Computed values

## Ag1 Te4 Tl4 Y1 (P21/m)
HSE06 results
calculated min. direct gap: 1.60 eV

## Cr2 Te4 Tl1 (Fd-3m)
r²SCAN results
enthalpy of formation: -0.38 eV/atom

## B2 Mn1 Sm1 (Pnma)
r²SCAN results
mass density: 7.32 g/cm3
E_compound − E_competing phases: 82 meV per atom
density of states at the Fermi energy: 0.34 per eV per atom

## Ba1 Bi1 Cl1 O2 (Cmcm)
r²SCAN results
magnetic moment per atom: 0.00 Bohr magnetons per atom